Calculated properties

formula; case; theory; net spin magnetization summed over all N sites [electrons]; net spin magnetization summed over all O sites [electrons]; net spin magnetization summed over all Ti sites [electrons]; net spin magnetization summed over all Zr sites [electrons]
baddeleyite (zirconia); defect pair of N incorporated on the O sublattice and Ti incorporated on the Zr sublattice, net charge +2, electron spin 1/2, host O site with 3 bonds to Zr averaging 2.09 Å, symmetry close to C1; HSE06; 0.79; 0.23; -0.04; 0.02